Simulation summary

| Compound | Symmetry | System | Functional | Remark | Hole conductivity effective mass (directional harmonic mean) [m₀] |
|---|---|---|---|---|---|
| ordered Sb₂S₁.₅Se₁.₅ | P2/m | freestanding sheet, 2 layers thick | DFT-LDA | - | 0.347 |
| Be6Te5Se | Cm | - | GGA-PBEsol | - | 0.278 |
| Ti₂GeO₆ | C2 | - | GGA-PBE | doubtful | 2.748 |
| ordered In₀.₅Al₀.₅GaO₃ | R3 | - | GGA-PBEsol | doubtful | 1.583 |